r2SCAN run on orthorhombic SrCa2PdAl3Ge2 (space group Amm2) finished: mean Sr–neighbor distance (15 nearest neighbors) = 3.367 Å